First-principles data

Compound & Space group & System & Method & Remark & Result \\
\hline
SiO$_{2}$ (amorphous, dried, strained and exposed Si, free OH: 1.4/nm²) & - & O atom (bonded to S) of intact adsorbed MeSO3H, coverage 0.69 per nm² & HSE06 ΔSCF on r²SCAN+rVV10 geometries & not checked against measurements; one small patch, and a learned potential made the glass; the surface is metastable, as it has a lower form; at best metastable, as a reacted form is lower & core-level O 1s binding-energy shift (relative to O bonded to S in gaseous MeSO3H, 1.43 Å from its heavy neighbour) 0.52 eV \\
HfSiO4 & I41/amd & Ti on Hf's site next to interstitial H, charge +1, atom: O with 1 H at 0.99 Å, 1 Si at 1.71 Å, 1 Ti at 2.30 Å and 1 Hf at 2.46 Å, 1.0 Å from the defect & r²SCAN ΔSCF & such values missed their lab check & core-level O 1s binding-energy shift (relative to the perfect crystal) 2.59 eV; initial-state part of the O 1s shift (relative to the perfect crystal) 2.22 eV; final-state (screening) part of the O 1s shift (relative to the perfect crystal) 0.37 eV \\
bixbyite In2O3 & Ia-3 & Sn on In's site next to Zn on In's site, charge 0, on the In site with 6 O at 2.13 to 2.23 Å and the In site with 6 O at 2.18 Å, atom: O with 1 Sn at 2.05 Å, 2 In at 2.13 to 2.21 Å and 1 Zn at 2.41 Å, 2.1 Å from the defect & r²SCAN ΔSCF & such values missed their lab check & core-level O 1s binding-energy shift (relative to the perfect crystal) -0.05 eV; initial-state part of the O 1s shift (relative to the perfect crystal) -0.09 eV; final-state (screening) part of the O 1s shift (relative to the perfect crystal) 0.04 eV \\
amorphous oxide of In and Ga in the atomic ratio 1:5 & - & O atom (neighbours Ga at 1.83 Å (which has 4 O), Ga at 1.92 Å (5 O), In at 2.14 Å (5 O); 2.6 Å from the defect) at an O vacancy holding one H (charge +1; as H on metal; the missing O was bonded to 1 In and 2 Ga; nearest metals Ga at 2.0 Å, In at 2.1 Å, Ga at 3.0 Å, Ga at 3.1 Å and Ga at 3.6 Å) & r²SCAN ΔSCF & not checked against measurements; a learned potential made the glass; without the cell's charged background, about 0.2 eV higher per unit of positive charge & core-level O 1s binding-energy shift (relative to its element's mean in the defect-free film) 0.49 eV \\